When Ba3Si6N4O9 (P3) (-1.5% biaxial strain in the (0001) plane) is calculated with DFT (PBEsol) (remark: doubtful), the hole mass (harmonic mean over directions) is 6.268 m_e.
We ran PET-OMat-S (machine-learned potential) on MgHg5S6 (P3m1) and found that its formation energy is -0.33 eV per atom.
When osmium(IV) sulfide (Pa-3) (keeping the OsSe2 lattice) is calculated with BLYP, the computed band gap is 0.00 eV. When unstrained OsS2 (Pa-3) is measured, the optical gap is 2.0 eV (300 K, direct).
When manganese orthostannate (Imma) is calculated with r2SCAN meta-GGA, the largest spin moment on one atom is 4.510 μB.